DFT results

Compound	Space group	System	Functional	Remark	Highest optical phonon frequency at Γ [cm⁻¹]
Al2GaN3	R3	-	DFT-r2SCAN	without LO-TO splitting	727
Li2TiCl6	R-3	in the Li2HfCl6 lattice	r²SCAN+D3(BJ)	without LO-TO splitting	373
Ta3Cu	Cmmm	-	DFT (LDA)	without LO-TO splitting	219
Sc3Au2Rh	P4/mmm	-	SevenNet-0 (machine-learned potential)	without LO-TO splitting	185